| compound | symmetry | method | result |
|---|---|---|---|
| CsAuPuTe3 | P21/m | r2SCAN+rVV10 | net magnetization 0.00 Bohr magnetons per atom |
| Sr3Mg4Au4 | Immm | r2SCAN meta-GGA | average Bader charge of Sr 1.35 e; average Bader charge of Mg 1.38 e; average Bader charge of Au -2.39 e |